Simulation summary

| crystal | space group | system | theory | single-axis r.m.s. vibration amplitude of zinc at 298 K calculated with the PBEsol functional [Å] |
|---|---|---|---|---|
| Ca5 O6 Zn1 | C2/m | element: Zn | PBEsol, harmonic | 0.151 |